Calculated properties

When CH₃N(CH₃)CH₂CH₂NCH(ads) → CH₃N(CH₃)CH₂CH₂N(ads) + CH(ads) on Ni₂Al₃(10-11) with Al termination is calculated with RPBE//rev-vdW-DF2, the energy barrier for the surface reaction from the adsorbed initial state is 1.24 eV.

We ran r2SCAN+rVV10//rev-vdW-DF2 on the reaction Hf(HN(CH3)2)(N(CH3)2)3(NH2)* → Hf(N(CH3)2)3(NH2)* + HN(CH3)2* on Hf/N-terminated HfN(100) (remark: the same calculation in rev-vdW-DF2 missed its lab check) and found that its energy barrier for the surface reaction from the adsorbed initial state is 0.77 eV.

We ran rev-vdW-DF2 on the reaction H2* → 2 H* on Ni/Si-terminated NiSi(010) (axes b < a < c) (remark: this method missed its lab check) and found that its energy barrier for the surface reaction from the adsorbed initial state is 0.35 eV and its Ea,app (from the gas-phase reactant) is 0.25 eV.

When SiHCl₃(ad) → SiHCl₂(ad) + Cl(ad) on RuSi(110) (CsCl prototype, Ru/Si-terminated) with TMM precoverage 2.1 nm⁻² (0.97 nm² cell, tmm: trimethylenemethane) is calculated with optB88-vdW//rev-vdW-DF2 (remark: the same calculation in rev-vdW-DF2 missed its lab check on clean surfaces' barriers; it may split as it lands), the energy barrier for the surface reaction from the adsorbed initial state is 0.70 eV.

When dissociation of adsorbed SiHCl₃ into adsorbed SiHCl₂ and adsorbed Cl on Ni-terminated δ-Ni₂Si(100), axes ordered b < a < c, at a CO precoverage of 5.7 nm⁻² (in-plane cell area 1.05 nm²) is calculated with r2SCAN+rVV10//rev-vdW-DF2 (remark: the same calculation in rev-vdW-DF2 missed its lab check on clean surfaces' barriers; the layer rearranges into a higher form than its reference, and a lower one may exist; it may split as it lands; the saddle has no imaginary mode on a rigid slab; the barrier may be too low, as DFT didn't follow the whole path), the energy barrier for the surface reaction from the adsorbed initial state is 0.47 eV.

We ran r2SCAN+rVV10//rev-vdW-DF2 on the surface reaction in which Ir(cod)(Cp)* splits into Ir(cyclo[CCH₂CH₂CHCHCH₂CH₂CH])(Cp)* and H* on an Ir(100) slab (cod: 1,5-cyclooctadiene) (remark: the same calculation in rev-vdW-DF2 missed its lab check) and found that its energy barrier for the surface reaction from the adsorbed initial state is 0.84 eV and its Ea,app (from the gas-phase reactant) is -1.37 eV.

We ran RPBE//rev-vdW-DF2 on the reaction Cu(hfac)(cod)* → Cu(cyclo[CH2CH2CHCHCH2CHCHCH])(hfac)* + H* on Al-terminated θ-CuAl2(001) precovered with 21.9 Cu per nm² (1.83 nm² cell, cod: 1,5-cyclooctadiene, hfac: hexafluoroacetylacetonate) (remark: the surface itself rearranges; the layer rearranges into a lower form than its reference; an adsorbed state may be short-lived; it may split as it lands; the barrier may be far too high, as the path may not begin at the reactant's lowest pose; counts from the reactant's rearranged layer; the top may be too high, as its layer is in a higher form than the reactant's; the layer is metastable; the reactant is unbound in this method, so this means little) and found that its energy barrier for the surface reaction from the adsorbed initial state is 0.98 eV.

When the dissociation of adsorbed SiH₃Cl into adsorbed SiH₂Cl and H on Cl-covered, Si-terminated tetragonal MoSi₂(112) (8.1 Cl nm⁻²) (in-plane cell area 1.24 nm²) is calculated with optB88-vdW//rev-vdW-DF2 (remark: the same calculation in rev-vdW-DF2 missed its lab check on clean surfaces' barriers; the surface itself rearranges; the layer has a lower arrangement that the search missed; the layer rearranges into a higher form than its reference, and a lower one may exist; may include a further rebuilding of the surface), the energy barrier for the surface reaction from the adsorbed initial state is 1.82 eV.

We ran RPBE//rev-vdW-DF2 on the reaction H2O* → OH* + H* on Mo(110) precovered with 5.3 Cl per nm² (1.12 nm² cell) and found that its energy barrier for the surface reaction from the adsorbed initial state is 0.90 eV, its reverse activation energy relative to the separately adsorbed products is 1.76 eV and its ΔEa,app (covered − clean), with gas-phase reference states is 0.56 eV.

When the reaction Co(Me-amd)2* → Co(CH3NC(CH2)NCH3)(Me-amd)* + H* on Si-terminated CoSi2(111) precovered with 6.1 Co per nm² (1.49 nm² cell, Me-amd: N,N'-dimethylacetamidinate) is calculated with RPBE//rev-vdW-DF2 (remark: the program warned about an electronic state), the energy barrier for the surface reaction from the adsorbed initial state is 0.73 eV and the Ea,app (from the gas-phase reactant) is -0.49 eV.

When HCOOH(ads) → HCOO(ads) + H(ads) on Ru(0001) with 1.3 nm⁻² of preadsorbed 2,4-dimethylpentadienyl (1.59 nm² cell, dmpd: 2,4-dimethylpentadienyl) is calculated with rev-vdW-DF2 (remark: this method missed its lab check on clean surfaces' barriers), the energy barrier for the surface reaction from the adsorbed initial state is 0.15 eV and the reverse activation energy relative to the separately adsorbed products is 1.31 eV.

When CH₃CHCH₂(ads) → CH₂CHCH₂(ads) + H(ads) on the Rh(100) surface is calculated with optB88-vdW//rev-vdW-DF2 (remark: the same calculation in rev-vdW-DF2 missed its lab check), the energy barrier for the surface reaction from the adsorbed initial state is 0.30 eV and the Ea,app (from the gas-phase reactant) is -1.11 eV.

We ran optB88-vdW//rev-vdW-DF2 on the surface step Rh(CH₂CHCH₂)(CO)₂* → Rh(CH₂CHCH)(CO)₂* + H* on the Si-terminated (011) facet of MnP-structured RhSi (axis convention b < a < c) at 12.6 Si/nm² precoverage (in-plane cell area 1.58 nm²) (remark: the same calculation in rev-vdW-DF2 missed its lab check on clean surfaces' barriers; an adsorbed state may be short-lived; the surface itself rearranges; the search may have missed a lower arrangement of the layer) and found that its energy barrier for the surface reaction from the adsorbed initial state is 1.20 eV.

When the reaction Ru(cyclo[CH2CHCHCHCHCH])(CO)3* → Ru(CO)3* + cyclo[CH2CHCHCHCHCH]* on Al/Ru-terminated RuAl(110) is calculated with RPBE//rev-vdW-DF2 (remark: a ligand is bound by another atom than usual; an earlier saddle may be higher; the top lies below the separated reactants or products), the energy barrier for the surface reaction from the adsorbed initial state is -0.16 eV.

When the dissociation of adsorbed WOCl₄ into adsorbed WOCl₃ and Cl on W-covered, Si-terminated tetragonal WSi₂(112) (18.5 W nm⁻²) (in-plane cell area 1.24 nm²) is calculated with r2SCAN+rVV10//rev-vdW-DF2 (remark: the same calculation in rev-vdW-DF2 missed its lab check on clean surfaces' barriers; an adsorbed state may be short-lived; it may split as it lands; the layer is metastable; further bonds break past the saddle), the energy barrier for the surface reaction from the adsorbed initial state is 0.02 eV.

We ran rev-vdW-DF2 on the reaction SiBr3I* → SiBr2I* + Br* on Si-terminated HfSi(210) (axes b < c < a) (remark: this method missed its lab check; an adsorbate has partly split; a pose with a barely broken bond is lower; a lower path, on which other bonds change too, may exist; the barrier may be too low, as DFT didn't follow the whole path; it probably has a faster way to split) and found that its energy barrier for the surface reaction from the adsorbed initial state is 0.19 eV.